Simulation summary

Within PET-OMat-S (machine-learned potential), Ga incorporated on the Si sublattice (next to 4 Ge) in SiGe [Amm2, no. 38] (-1.2% equibiaxial strain in (100) ∥ cubic {110}, replacing 1 in every 16) is found to have a substitution energy E_sub of 0.22 eV.

Zn incorporated on the Al sublattice in RhCuAl₄ [I422, no. 97] (substitution level 1/16) was studied in DFT-PBE, where its substitution energy E_sub equals 0.47 eV.

Ta substituting for Sn in SnGe [R-3m] (1 in 14) was studied in MS2 (remark: doubtful: it includes the strain energy of another functional's geometry), where its substitution energy E_sub equals 3.33 eV.

P incorporated on the Si sublattice (site 1 of 5) in SnSi₅C₆ [Pm, no. 6] (substitution level 1/10) was studied in DFT-PBEsol, where its substitution energy E_sub equals 1.58 eV.

Within AM05, As incorporated on the Te sublattice (site 4 of 5) in Cd₅ZnSeTe₅ [P3m1, no. 156] (substitution level 1/15) (remark: doubtful: it includes the strain energy of another functional's geometry) is found to have a substitution energy E_sub of 1.34 eV.

Ta incorporated on the W sublattice in WMoO₆ [Pm, no. 6] (substitution level 1/4) was studied in rev-vdW-DF2, where its substitution energy E_sub equals -0.20 eV.

Within PET-MAD-S 1.6 (machine-learned potential), Ge substituting for Si in Li4Rh2HgSi [R3m] (1 in 4) is found to have a substitution energy E_sub of 0.17 eV.

Mo incorporated on the Ti sublattice in ZrTiN₂ [R3̄m, no. 166] (substitution level 1/7) was studied in MACE-MPA-0 (machine-learned potential), where its substitution energy E_sub equals 2.56 eV.

Pb incorporated on the In sublattice in Sc₆In₂CN [Fm3̄m, no. 225] (substitution level 1/8) was studied in PET-MAD-S 1.6 (machine-learned potential), where its substitution energy E_sub equals 0.06 eV.

Within PBE+D4, In incorporated on the Au sublattice in B20 AuBe (substitution level 1/16) (remark: doubtful: it includes the strain energy of another functional's geometry) is found to have a substitution energy E_sub of 0.65 eV.

Sb incorporated on the Si sublattice (site 8 of 9) in GeSi₃ [P3m1, no. 156] (substitution level 1/27) was studied in DFT-PBEsol, where its substitution energy E_sub equals 0.96 eV.

Cl incorporated on the Se sublattice (site 3 of 4) in NbMo₃Se₈ [Pmm2, no. 25] (substitution level 1/16) was studied in PBE+D3(BJ), where its substitution energy E_sub equals 0.21 eV.

Within DFT-r2SCAN, Mo incorporated on the Fe sublattice (site 1 of 2) in Fe₂CoNiB₄ [Pm, no. 6] (substitution level 1/8) (remark: doubtful: it includes the strain energy of another functional's geometry) is found to have a substitution energy E_sub of 0.31 eV.

Within DFT-PBEsol, Ta incorporated on the Zr sublattice in ZrTi₂N₃ [P3̄m1, no. 164] (substitution level 1/4) is found to have a substitution energy E_sub of 1.38 eV.

Within vdW-DF, Ge substituting for N (next to 3 Sc and 3 Y) in YSc2N3 [P-3m1] (1 in 12) (remark: doubtful: it includes the strain energy of another functional's geometry) is found to have a substitution energy E_sub of 6.87 eV.

Within DFT-r2SCAN, Se substituting for As (site 1 of 4) in Ga5PAs4 [Cm] (1 in 20) (remark: doubtful) is found to have a substitution energy E_sub of 0.52 eV.

Within PET-OMat-S (machine-learned potential), Bi substituting for Y (site 1 of 2) in LaY2AlO6 [R3] (1 in 6) is found to have a substitution energy E_sub of 6.12 eV.

Al incorporated on the Si sublattice (next to 3 N and 1 O) in BaSi₆N₈O [Cm, no. 8] (substitution level 1/12) was studied in DFT-PBEsol (remark: doubtful: it relaxed to a cell whose proportions differ from the given one's by over 8%), where its substitution energy E_sub equals 1.68 eV.

Within MACE-MPA-0 (machine-learned potential), B incorporated on the Si sublattice in GeSiN₂O [P2₁, no. 4] (substitution level 1/6) is found to have a substitution energy E_sub of 1.63 eV.

Within DFT-r2SCAN, Ge incorporated on the P sublattice in In₃PAs₂ [Pmm2, no. 25] (substitution level 1/4) is found to have a substitution energy E_sub of 1.46 eV.

As substituting for Ge in Co4GeSi3 [R3] (1 in 4) was studied in PET-OMat-S (machine-learned potential), where its substitution energy E_sub equals 0.53 eV.

Within DFT-PBE, O incorporated on the N sublattice in Sr₂NCl [R3̄m, no. 166] (substitution level 1/7) is found to have a substitution energy E_sub of -2.87 eV.

Sb incorporated on the As sublattice (site 3 of 8) in As₄P [Cm, no. 8] (substitution level 1/24) was studied in DFT-r2SCAN (remark: doubtful: it includes the strain energy of another functional's geometry), where its substitution energy E_sub equals 0.20 eV.

N incorporated on the Ge sublattice in GeSi₅ [P2/m, no. 10] (substitution level 1/4) was studied in DFT-PBEsol, where its substitution energy E_sub equals 1.25 eV.